Calculated properties

## gas-phase reaction Ni(PMe3)2 → Ni(PMe3) + PMe3
a collision-limit estimate on r2SCAN-D4//PBE0-D3(BJ) results
remark: not checked against measurements; a ground state's spin is unsure
log10 k∞ (s⁻¹), upper bound, 200 °C: -4.1
log10 k∞ (s⁻¹), upper bound, 300 °C: -0.1
log10 k∞ (s⁻¹), upper bound, 400 °C: 2.7

## gas-phase reaction HfCl3(OH) → HfCl3 + OH
a collision-limit estimate on r2SCAN-D4//PBE0-D3(BJ) results
remark: not checked against measurements
log10 k∞ (s⁻¹), upper bound, 200 °C: -42.7
log10 k∞ (s⁻¹), upper bound, 300 °C: -32.3
log10 k∞ (s⁻¹), upper bound, 400 °C: -25.0

## gas-phase reaction MoO2Cl2(NH3) → MoO2Cl2 + NH3
a collision-limit estimate on ωB97M-V//PBE0-D3(BJ) results
remark: not checked against measurements
log10 k∞ (s⁻¹), upper bound, 200 °C: 10.1
log10 k∞ (s⁻¹), upper bound, 300 °C: 11.4
log10 k∞ (s⁻¹), upper bound, 400 °C: 12.2

## the gas-phase reaction Rh(dmap)3 → Rh(dmap)2 + dmap, dmap: 1-dimethylamino-2-propoxo
a collision-limit estimate on ωB97M-V//PBE0-D3(BJ) results
remark: not checked against measurements
log10 k∞ (s⁻¹), upper bound, 200 °C: 0.9
log10 k∞ (s⁻¹), upper bound, 300 °C: 4.7
log10 k∞ (s⁻¹), upper bound, 400 °C: 7.4

## the gas-phase reaction IrI3 → IrI2 + I
a collision-limit estimate on CCSD(T)//PBE0-D3(BJ) results
remark: not checked against measurements; a ground state's spin is unsure; spin-orbit coupling is treated only roughly; the program warned about an electronic state
log10 k∞ (s⁻¹), upper bound, 200 °C: 2.4
log10 k∞ (s⁻¹), upper bound, 300 °C: 4.6
log10 k∞ (s⁻¹), upper bound, 400 °C: 6.2

## the gas-phase reaction [Ba(NMe2)2]2 → 2 Ba(NMe2)2
a collision-limit estimate on PBE0-D3(BJ) results
remark: not checked against measurements
log10 k∞ (s⁻¹), upper bound, 200 °C: -3.0
log10 k∞ (s⁻¹), upper bound, 300 °C: 0.9
log10 k∞ (s⁻¹), upper bound, 400 °C: 3.5

## gas-phase reaction ScCp2(CF3) → ScCp2 + CF3
a collision-limit estimate on CCSD(T)//PBE0-D3(BJ) results
remark: not checked against measurements
log10 k∞ (s⁻¹), upper bound, 200 °C: -18.2
log10 k∞ (s⁻¹), upper bound, 300 °C: -11.8
log10 k∞ (s⁻¹), upper bound, 400 °C: -7.2

## gas-phase reaction AlH2(NMe2) → AlH(NMe2) + H
a collision-limit estimate on PBE0-D3(BJ) results
remark: not checked against measurements
log10 k∞ (s⁻¹), upper bound, 200 °C: -20.4
log10 k∞ (s⁻¹), upper bound, 300 °C: -13.8
log10 k∞ (s⁻¹), upper bound, 400 °C: -9.3